ZnAu2Ni [P4mm, #99], (110) surface plane, 4.0 Å film / r²SCAN / mean nearest-neighbour (NN) spacing 2.488 Å / separation of the film's two opposite outermost atomic planes 2.476 Å / minimum atomic pair distance r_min 2.392 Å
Rb2PoCl6 [I4/m, #87], (101) surface plane, 6.0 Å film / HSE / mean nearest-neighbour (NN) spacing 2.773 Å / separation of the film's two opposite outermost atomic planes 2.982 Å / minimum atomic pair distance r_min 2.600 Å
Ga4Ir2Sr3 [C2/m, #12], (010) surface plane, 6.7 Å film / GGA-PBEsol / mean nearest-neighbour (NN) spacing 2.664 Å / separation of the film's two opposite outermost atomic planes 4.779 Å / minimum atomic pair distance r_min 2.382 Å
SnPb4Se2Te3 [Imm2, #44], (010) surface plane, 12.6 Å film / HSE / mean nearest-neighbour (NN) spacing 2.939 Å / separation of the film's two opposite outermost atomic planes 10.25 Å / minimum atomic pair distance r_min 2.693 Å
CaCo2P2 [I4/mmm], (100) surface, 5.7 Å film / GGA-PBEsol / mean nearest-neighbour (NN) spacing 2.278 Å / separation of the film's two opposite outermost atomic planes 4.404 Å / minimum atomic pair distance r_min 2.074 Å
AlNiRu [Cmcm, #63], (001) surface plane, 7.5 Å film / GGA-PBEsol / mean nearest-neighbour (NN) spacing 2.492 Å / separation of the film's two opposite outermost atomic planes 5.796 Å / minimum atomic pair distance r_min 2.457 Å
CaBa5 [Amm2, #38], (010) surface plane, 8.5 Å film / r²SCAN / mean nearest-neighbour (NN) spacing 4.295 Å / separation of the film's two opposite outermost atomic planes 7.283 Å / minimum atomic pair distance r_min 4.167 Å
Bi2Se2Te [R3m, #160], free-standing 2D crystal, 1 layer / HSE06+D3 / mean nearest-neighbour (NN) spacing 2.960 Å / out-of-plane distance between the outermost atoms 7.081 Å / lattice parameter a 4.201 Å
barium hexafluorosilicate [R-3m, #166], (11-20) surface plane, 14.4 Å film / HSE / mean nearest-neighbour (NN) spacing 1.830 Å / separation of the film's two opposite outermost atomic planes 13.26 Å / minimum atomic pair distance r_min 1.661 Å
BiZrHfSb [P-3m1, #164], (11-20) surface plane, 4.1 Å film / r²SCAN / mean nearest-neighbour (NN) spacing 2.868 Å / separation of the film's two opposite outermost atomic planes 3.186 Å / minimum atomic pair distance r_min 2.844 Å
Zr2O [Pnnm, #58], (010) surface plane, 8.5 Å film / r²SCAN / mean nearest-neighbour (NN) spacing 2.240 Å / separation of the film's two opposite outermost atomic planes 7.215 Å / minimum atomic pair distance r_min 2.186 Å
Cu2CaSrP2 [P-3m1, #164], (11-20) surface plane, 6.0 Å film / r²SCAN / mean nearest-neighbour (NN) spacing 2.479 Å / separation of the film's two opposite outermost atomic planes 4.270 Å / minimum atomic pair distance r_min 2.231 Å
AuHf4C2P [P-6m2, #187], (11-20) surface plane, 8.3 Å film / r²SCAN / mean nearest-neighbour (NN) spacing 2.328 Å / separation of the film's two opposite outermost atomic planes 7.423 Å / minimum atomic pair distance r_min 2.153 Å
WAs [I4_1md, #109], (110) surface plane, 4.7 Å film / r²SCAN / mean nearest-neighbour (NN) spacing 2.522 Å / separation of the film's two opposite outermost atomic planes 3.974 Å / minimum atomic pair distance r_min 2.478 Å
PtAu [P63/mmc], (10-10) surface, 12.1 Å film / r²SCAN / mean nearest-neighbour (NN) spacing 2.761 Å / separation of the film's two opposite outermost atomic planes 10.11 Å / minimum atomic pair distance r_min 2.724 Å
MnSr2O3Cl [P4/nmm, #129], (100) surface plane, 9.6 Å film / r²SCAN / mean nearest-neighbour (NN) spacing 2.248 Å / separation of the film's two opposite outermost atomic planes 8.228 Å / minimum atomic pair distance r_min 1.798 Å
AgTl2VCl6, (10-10) film, about 12 Å thick (on the ordered crystal's own axes), with Br for the outermost Cl / GGA-PBEsol / mean nearest-neighbour (NN) spacing 2.560 Å / out-of-plane distance between the outermost atoms 10.14 Å / nearest-neighbor distance between a substituted site and the rest of the film 2.533 Å
WAl2O6 [P-31m, #162], (11-20) surface plane, 9.5 Å film / HSE / mean nearest-neighbour (NN) spacing 1.800 Å / separation of the film's two opposite outermost atomic planes 9.068 Å / minimum atomic pair distance r_min 1.706 Å
Rh2LaP2 [P4/nmm, #129], (100) surface plane, 8.3 Å film / r²SCAN / mean nearest-neighbour (NN) spacing 2.460 Å / separation of the film's two opposite outermost atomic planes 6.729 Å / minimum atomic pair distance r_min 2.283 Å
Ni4Ta3 [I4/mmm, #139], (100) surface plane, 4.7 Å film / r²SCAN / mean nearest-neighbour (NN) spacing 2.491 Å / separation of the film's two opposite outermost atomic planes 2.940 Å / minimum atomic pair distance r_min 2.456 Å
Sn4GeTe5 [I4], (100) surface, 14.7 Å film / HSE / mean nearest-neighbour (NN) spacing 2.901 Å / separation of the film's two opposite outermost atomic planes 13.86 Å / minimum atomic pair distance r_min 2.687 Å
Al2Sc [P6/mmm, #191], (11-20) surface plane, 11.1 Å film / r²SCAN / mean nearest-neighbour (NN) spacing 2.734 Å / separation of the film's two opposite outermost atomic planes 9.194 Å / minimum atomic pair distance r_min 2.573 Å
L21 GaMnCo2, (110) surface plane, 4.0 Å film / GGA-PBEsol / mean nearest-neighbour (NN) spacing 2.380 Å / separation of the film's two opposite outermost atomic planes 2.435 Å / minimum atomic pair distance r_min 2.358 Å
ZnK4Sb2 [R-3m, #166], (11-20) surface plane, 5.9 Å film / HSE / mean nearest-neighbour (NN) spacing 2.977 Å / separation of the film's two opposite outermost atomic planes 3.479 Å / minimum atomic pair distance r_min 2.481 Å